DFT results

| crystal | symmetry | case | theory | remark | specific surface energy [J/m²] |
|---|---|---|---|---|---|
| Ru5Si4Ta(110) | P4/mmm | 4.1 Å film | vdW-DF-C09 | doubtful: it includes the strain energy of another functional's geometry | 2.62 |
| AuBiMg2Pd4(11-20) | R-3m | 6.8 Å film | PET-OMat-S (machine-learned potential) | - | 0.82 |
| FeCo6Ga3 | P21/m | (010) surface, 6.0 Å film | r2SCAN meta-GGA | - | 1.91 |
| Au2Cu2Sn(100) | P4/mbm | 10.4 Å film | DFT-LDA | doubtful: it includes the strain energy of another functional's geometry | 1.51 |